Task: estimate the r²SCAN-D4/SMD//B3LYP-D4 result for the reaction of the HF2⁻ anion with SiF3–OSi(OH)3 (model compound for SiO2) that cleaves the Si–O linkage in water (plus 6 explicit H2O, etchant conc. 1 M, proceeding associatively) (remark: this method missed its lab check; in ωB97M-V/SMD it lies below a neighboring minimum, so is no barrier from that side).
Answer: ΔG(separated reactants → H-transfer TS3) at 25 °C -48.1 kJ/mol

Q: What does ωB97M-V/SMD//B3LYP-D4 give for cleavage of the Si-Si linkage in the Si cluster model SiH3-SiH3 by aqueous F⁻ (plus 2 explicit H2O, etchant conc. 1 M, proceeding associatively) (remark: this method missed its lab check; no saddle was found, so a constrained structure stands in for it)?
A: The Gibbs free energy of TS3 (Si-O bond formation) relative to the separated reactants at 25 °C is 71.1 kJ/mol.